Crystal  Space group  Functional  εs
CaNa2O2  P-3m1, #164  PBEsol  11.9